TiNb2Mn3 [P4/mmm], +1% [100] uniaxial strain by PBEsol+DMFT -> maximum long-time d-shell magnetic moment in the paramagnetic phase 0.266 μB, maximum instantaneous local moment of a d shell 1.892 μB, quasiparticle mass renormalization 1.366
Ni2AgAl3 [P4/mmm] by r²SCAN -> bulk resistivity at room temperature 7.1 μΩ·cm
HgSnGaF6 [P3] by HSE06 -> computed band gap 0.00 eV
MgAu2ZnAl [P3m1] by PET-MAD-S 1.6 (machine-learned potential) -> C44 19.63 GPa, Hill-averaged Poisson ratio 0.338, longitudinal sound speed in the polycrystalline material 3.854 km/s, transverse sound velocity vt of the polycrystalline aggregate 1.908 km/s, Debye characteristic temperature from elastic data 243.1 K